compound & symmetry & method & result \\
\hline
MnGeTe₃ & R-3, rhombohedral & r2SCAN+rVV10 & nearest neighbours (Ge–Ge) 2.40 Å; nearest neighbours (Ge–Te) 2.59 Å; nearest neighbours (Mn–Te) 2.84 Å \\
LaPd₂Ge & Pnma, orthorhombic & r2SCAN & states at the Fermi level 0.40 per eV per atom \\